DFT results

Formula & Symmetry & Case & Method & Result \\
\hline
intermetallic Mg$_2$AuAgZn$_2$ & P$\bar{6}$m2 & - & PBEsol & mean density of states in a window of roughly ±0.4 eV centred on E$_F$ 0.253 states/eV per atom \\
scandium indium gallium nitride (ScInGaN$_3$) & P3m1 & $\mathrm{Zn_{Ga}}$ center, 1 of 4 replaced & SevenNet-0 (machine-learned potential) & substitution energy 0.42 eV \\